DFT results

Crystal	Case	Method	Remark	Result
(2×1) Si(100) with one hydrogen atom chemisorbed on each atom of the surface dimers	etch step (*Si)2(*SiH)CF + HF(g) → (*Si)2CHF + *SiHF (HF breaking the C-Si dimer bond; C in place of the reacting Si atom), 1.18 nm² cell	r2SCAN+rVV10	not checked against measurements	energy of adsorption before reaction (negative = favourable) -0.32 eV; ΔE_rxn from isolated reactants to product -2.22 eV
α-cristobalite SiO2(101) with 4.9 Cl per nm²	etch step (*O)3SiCl + HF(g) → (*O)3SiF + HCl(g) (HF replacing Cl), 1.63 nm² cell	HSE06-D3(BJ)//r2SCAN+rVV10 with a CCSD(T) cluster correction	not checked against measurements	energy of adsorption before reaction (negative = favourable) -0.16 eV; ΣE(isolated products) − ΣE(isolated reactants) -0.52 eV; ΔE (separated reactants → adsorbed products) -0.72 eV; E_des of the gaseous product 0.20 eV
β-Si3N4 (0001) surface with NH2 and NH densities of 6.0 and 6.0 nm⁻², respectively	reaction N-H* + Hf(NEt2)4 → N-Hf(NEt2)3* + HNEt2 (first ligand exchange), 1.50 nm² cell	ωB97M-V//r2SCAN+rVV10	not checked against measurements	ΔE_ads before reaction (negative if bound) -1.08 eV; energy change on going from the separated reactants to the separated products -0.67 eV; reaction energy at the most stable site found, from separated reactants to separated products -0.85 eV; ΔE_rxn from the separated reactants to the adsorbed products, prior to desorption -0.20 eV
unpassivated Rh(111) surface	reaction AlCl3 → AlCl2* + Cl* (dissociative adsorption), 0.99 nm² cell	rev-vdW-DF2//r2SCAN+rVV10	not checked against measurements; its electronic state is in doubt; r2SCAN+rVV10's magnetism here may be an artefact	ΔE_ads before reaction (negative if bound) -2.10 eV; energy of reaction, from isolated reactants to product -2.21 eV; ΔE_rxn from the separated reactants to the product, at the most favourable site found -2.34 eV
clean Si(001)-2×1	reaction AsH3(g) → AsH2* + H* (dissociative adsorption) at the two atoms of one dimer (bare Ge and bare Ge), 2.36 nm² cell	HSE06-D3(BJ)//r2SCAN+rVV10	not checked against measurements; the adsorbed state is at another site	ΔE_ads before reaction (negative if bound) -1.17 eV
Ge(111), with one Cl on each top Ge atom	etch step (*Ge)3GeCl + NH3(g) → (*Ge)3Ge(NH2) + HCl(g) (NH3 replacing Cl), 1.25 nm² cell	HSE06-D3(BJ)//r2SCAN+rVV10 with a ωB97M-V cluster correction	not checked against measurements	energy of adsorption before reaction (negative = favourable) -0.12 eV